Computed values

MgSc2Mn in P4/mmm, (110) surface, 8.9 Å film by LDA → electronic density of states near the Fermi level (within about 0.2 eV) 1.132 states/eV per atom, spin polarization ratio near the Fermi energy -19.06 %, maximum atom-resolved spin moment 2.226 μ_B
Cs2ZnPo2 in C2/c, Ga substituting for Zn, 1 in 6 by PBEsol → lattice parameter a 10.77 Å, lattice constant b 15.40 Å, c-axis length 7.334 Å, ⟨d_NN⟩ (dopant site, 4-fold coordination) 2.897 Å, atomic volume change ΔΩ/Ω_0 0.802 %
Tl3ClBr2 in Immm, No. 71, (010) slab, 13.0 Å film by HSE06 → ionization potential 5.95 eV
Ag2GeTe3 in Cm, neutral Te-on-Ge antisite, 30-atom cell by PBEsol → average nearest-neighbor outward relaxation at the defect site 0.250 Å, displacement d_max of the most displaced host atom 0.502 Å
In2Ru2LaB in P4/mmm, No. 123 by r²SCAN+SOC → electronic density of states near the Fermi level (within about 0.4 eV) 0.409 states/eV per atom
ZnAg2SiO4 in Pc, No. 7 by PBEsol → calculated energy band gap 0.55 eV
GaTl2Cs3O6 in C2/m, No. 12 by LDA (remark: doubtful) → harmonic average of the effective mass of holes over crystal directions 1.631 m_e
HgCd2SeTe2 in Cm, No. 8, (010) slab, 4.5 Å film by r²SCAN → ionization potential 5.58 eV
CuCaAs in P31m, No. 157, Cd at the Cu position (CdCu), 1 in 9 by PBEsol → substitutional energy 0.61 eV
AuScO3 in Cmmm, No. 65, Co at the Au position (CoAu) (site 2 of 2), 1 in 6 by HSE06 → calculated widest band gap in the vicinity of the Fermi level 2.342 eV, calculated occupied-unoccupied gap 2.342 eV, net spin magnetic moment per cell 2 μ_B, maximum atom-resolved spin moment 1.840 μ_B
ScPdAuZn in F-43m, (110) surface, 6.8 Å film by HSE06 (remark: doubtful: the k-mesh, or the interpolation on it, may be too coarse) → electronic density of states near the Fermi level (within about 0.2 eV) 0.498 states/eV per atom
RhIn6 in P4/mmm, Zn substituting for In (site 1 of 3), 8.33% Zn by HSE06 → electronic density of states near the Fermi level (within about 0.4 eV) 0.333 states/eV per atom
CuZr2Hf in P4/mmm, No. 123, (110) slab, 11.1 Å film by HSE06 → work function φ 3.80 eV
InMgCa in Pnma, No. 62 by HSE06 (remark: doubtful: it includes the strain energy of another functional's geometry) → E_form -0.36 eV/atom
ScSb in P63/mmc, No. 194, (11-20) slab, 6.1 Å film by r²SCAN → surface energy per unit area 1.16 J m-2
Al4PtCa in Cmcm, No. 63 by PET-OMAD-S (machine-learned potential) → average volume per atom 18.5 A^3/atom
CaAuZn3 in C2/c, neutral Au vacancy, 30-atom cell, from the pure elements by HSE06 (remark: doubtful: it includes the strain energy of another functional's geometry) → E_f 1.47 eV
CsC2O2 in C2/m, No. 12, neutral H interstitial (H_i), 40-atom cell, from the pure elements by PBEsol → E_f 1.50 eV
Ra2Sn in Fm-3m, neutral Sn-on-Ra antisite, 24-atom cell by PBEsol → electronic density of states near the Fermi level (within about 0.4 eV) 0.631 states/eV per atom
YRuIn3 in Pm-3m, neutral In interstitial, 30-atom cell, from the pure elements by SG4 (remark: doubtful: it includes the strain energy of another functional's geometry) → E_f 2.32 eV
Cd7S3SeTe3 in R3m, No. 160 by HSE12 → calculated widest band gap in the vicinity of the Fermi level 0.985 eV, calculated occupied-unoccupied gap 0.985 eV
AlCdAgTe3 in Cm, No. 8, Ga at the Cd position (GaCd), 1 in 6 by optPBE-vdW (remark: doubtful) → net spin magnetic moment per cell 0.196 μ_B, maximum atom-resolved spin moment 0.039 μ_B
Zn4Ba3Ge2 in C2/m, No. 12, (110) slab, 12.4 Å film by r²SCAN → work function φ 3.06 eV
Ag2MgGeTe4 in I-42m, No. 121, neutral antisite Mg on the Ag sublattice (MgAg), 32-atom cell by r²SCAN → calculated widest band gap in the vicinity of the Fermi level 0.568 eV, calculated occupied-unoccupied gap 0.000 eV